According to r²SCAN+D4, AgHgAlSe3 (C2221, orthorhombic) has an effective mass of electrons of 0.18 m_e.

At the DFT-r2SCAN level, magnesium nitride (P-3m1, trigonal) shows an effective mass of electrons of 0.22 m_e.

At the r²SCAN+rVV10 level, tetragonal TiSnO3 (P4mm, tetragonal) shows an effective mass of electrons of 1.24 m_e.

According to DFT-r2SCAN, Li4Bi2O5 (Cmcm, orthorhombic) has an effective mass of electrons of 0.34 m_e.

According to DFT-PBE, HfSeI2 (C2/m, monoclinic) has an effective mass of electrons of 0.80 m_e.

Experimentally, ZnO (P63mc) has an electron mass of 0.29 m_e. According to DFT-r2SCAN, zincite (zinc oxide) has an effective mass of electrons of 0.21 m_e.

According to DFT-r2SCAN, Zn2TiO4 (Imma) has an effective mass of electrons of 1.08 m_e.

At the r²SCAN+rVV10 level, InAl2P3 (Imm2, orthorhombic) shows an effective mass of electrons of 0.35 m_e.

At the DFT-r2SCAN level, BaCuSbSe3 (P21/m, monoclinic) shows an effective mass of electrons of 0.33 m_e.

According to r²SCAN+rVV10, lead selenite (P21/m, monoclinic) has an effective mass of electrons of 0.62 m_e.

At the DFT-r2SCAN level, defect chalcopyrite HgGa2Se4 (I-4) shows an effective mass of electrons of 0.15 m_e.

At the r²SCAN+D4 level, lutetium iodide (P63/mmc, hexagonal) shows an effective mass of electrons of 0.69 m_e.

At the DFT-r2SCAN level, CuGaSnSe4 (I-4, tetragonal) shows an effective mass of electrons of 0.16 m_e.

At the r²SCAN+rVV10 level, vanadyl arsenate (P4/n, tetragonal) shows an effective mass of electrons of 8.51 m_e.

At the r²SCAN+rVV10 level, Rb2AgAsCl6 (Fm-3m) shows an effective mass of electrons of 0.36 m_e.

At the DFT-r2SCAN level, Na3HTe (Pm-3m, cubic) shows an effective mass of electrons of 0.39 m_e.

At the r²SCAN+rVV10 level, NiHfS2Br2 (R-3m) shows an effective mass of electrons of 0.69 m_e.

At the DFT-r2SCAN level, Ga7Si2P7 (Pmm2) shows an effective mass of electrons of 0.44 m_e.

According to r²SCAN+U, Ni2GeO4 (Fd-3m) has an effective mass of electrons of 0.35 m_e.

At the DFT-r2SCAN level, tin disulfide (C2/m, monoclinic) shows an effective mass of electrons of 0.46 m_e.

At the r²SCAN+D4 level, ZnW2O5Cl4 (I-4m2, tetragonal) shows an effective mass of electrons of 0.28 m_e.

At the DFT-r2SCAN level, K2AgSbS3 (P213) shows an effective mass of electrons of 1.54 m_e.

When As2Te3 (P21/c) is measured, the electron mass is 0.36 m_e (density-of-states). At the DFT-r2SCAN level, As2Te3 (P21/c) shows an effective mass of electrons of 0.71 m_e.

According to r²SCAN+rVV10, KBaP (F-43m, cubic) has an effective mass of electrons of 0.81 m_e.